Q: What does optB88-vdW//rev-vdW-DF2 give for the reaction Al(CH3CH(CH2)CH3)(Cp)* → Al(Cp)* + CH3CH(CH2)CH3* on Al/Cu-terminated η2-CuAl(001) (axes b < c < a) (remark: the same calculation in rev-vdW-DF2 missed its lab check)?
A: The activation energy (E_a) relative to the adsorbed reactant state is 0.43 eV.

Task: estimate the optB86b-vdW on r2SCAN geometries result for a Ti atom occupying an Al lattice site (Ti_{Al}) in V2AlC (vanadium aluminum carbide) (P63/mmc, no. 194) (remark: not checked against measurements).
Answer: solution energy of Ti relative to bulk Ti and bulk Al 0.57 eV

Q: What does r2SCAN+rVV10 give for one Se atom on free-standing graphene with a 21.8° tilt boundary of pentagons and heptagons (at the transition state for passing through) (remark: bonds of the sheet break open)?
A: The wavenumber of the guest's highest vibration in the harmonic approximation (sheet immobilised) is 412 1/cm and the harmonic frequency of the adsorbate's 2nd highest mode (frozen substrate) is 329 1/cm.

Task: estimate the RPBE result for in-plane diffusion of the O interstitial within the (111) twin boundary in MnP-type NiSi (remark: not checked against measurements; some host atoms leave their sites in the lowest form).
Answer: migration barrier along the easiest direction, referenced to bulk 1.34 eV and migration barrier in the easiest direction minus the bulk's, plus the segregation energy -0.42 eV

Task: estimate the r²SCAN result for a Zn atom (bonded to 4 O at 1.94 to 2.05 Å) (the lower in coupling of 2 such) in amorphous In-Zn oxide (In:Zn = 1:5) (defect-free, quenched sample 3) (remark: such values missed their lab check; a learned potential made the glass).
Answer: ⁶⁷Zn quadrupole coupling C_Q (eQV_zz/h) -15.9 MHz and EFG asymmetry parameter η 0.26

Q: What does HSE06 on r2SCAN geometries give for a Zn atom (neighbours O at 1.96, 2.00, 2.01 and 2.02 Å; nearest metal Zn at 2.87 Å; 3.45 Å from the defect) at an O vacancy holding one H (charge 0; as H on metal; the missing O was bonded to 2 In and 1 Zn; nearest metals In at 2.1 Å, Zn at 2.5 Å, In at 2.5 Å, Zn at 2.6 Å and Zn at 3.7 Å) in amorphous InGaZnO4 of low density (4.75 g/cm³) (remark: a learned potential made the glass; this form is never the stable one in HSE06)?
A: The local s spin magnetization inside the PAW sphere is 0.002 electrons, the p contribution to the atom's net spin in its projector augmented-wave (PAW) sphere is 0.002 electrons and the net spin of d character in the atom's projector augmented-wave sphere is 0.001 electrons.

Q: What does PBE0-D3(BJ)/SMD//B3LYP-D4 give for the aqueous cleavage of the Si-C bond of Si(OH)F2-CH3 (a cluster model of a low-k organosilicate) by HF with H3O⁺ (3 further explicit waters, etchant at 1 mol/L, its parts already together, associative path) (remark: this method missed its lab check)?
A: The Gibbs free energy of activation ΔG‡ at 25 °C for the greatest climb from the reactants or any previously reached minimum is 149.1 kJ mol⁻¹ and the lg(k/s⁻¹) per bond from Eyring theory at 25 °C and c(preassociated etchant) = 1 mol/L is -13.3.

Q: What does PBEsol + Kubo-Greenwood give for random substitution of tungsten by sulfur in W (tungsten) (Im-3m, no. 229) (mean over directions with stationary atoms, 12.0 defects for every 100 sites of the host lattice) (remark: spin-orbit coupling, which is left out, would probably raise it; not fully relaxed)?
A: The residual (zero-temperature) resistivity is 103 uOhm cm and the ratio of residual resistivity ρ_0 to defect content is 8.6 μΩ cm per % of sites.